Calculated properties

Task: estimate the r²SCAN result for the (110) surface of Heusler LuPd2In (Fm-3m).
Answer: electron work function 3.91 eV

Task: estimate the HSEsol result for monoclinic Cd$_8$GeSi$_8$Sb$_{15}$ (C2).
Answer: volume per atom 28.9 Å3/atom

Q: What does r²SCAN give for Y6SbO12 (R-3)?
A: The ΔE$_f$ is -3.38 eV/atom.

Task: estimate the r²SCAN result for orthorhombic Zr-In-Sn compound ZrInSn (Cmcm).
Answer: compression modulus 90 GPa

Q: What does r²SCAN give for orthorhombic iron cobalt boride (FeCoB$_2$) (Pmc2$_1$) (remark: the magnetic order is undecided)?
A: The max. atomic moment is 1.76 μB, the spontaneous magnetization is 0.00 T, the abs((N_↑ − N_↓)/(N_↑ + N_↓)) at E$_F$ is 0.00 % and the lowest energy among non-FM spin configurations, referenced to FM is -3 meV per magnetic atom.

Q: What does r²SCAN give for rhombohedral Ni-Cu compound Ni$_4$Cu$_3$ (R-3m)?
A: The ΔE$_f$ is 0.02 eV/atom.

Q: What does r²SCAN give for tetragonal scandium copper phosphide (ScCu$_4$P$_2$) (P4$_2$/mnm)?
A: The compression modulus is 141 GPa.

Q: What does r²SCAN give for a (0001)-oriented rhombohedral Ta-Mo compound Ta$_3$Mo$_2$ surface (R-3m)?
A: The electron work function is 3.81 eV.